Computed values

isolated slab with 2 metal-atom layers built from bulk ferroelectric Pca21 ZrO₂ in the (001) orientation, polar axis c, with 2 H2O taken up on each face per 27 Å² cell by r²SCAN on r²SCAN+rVV10 geometries (remark: not checked against measurements) -> relative energy of the parent bulk polymorph, referenced to bulk monoclinic P21/c 50.0 meV per cation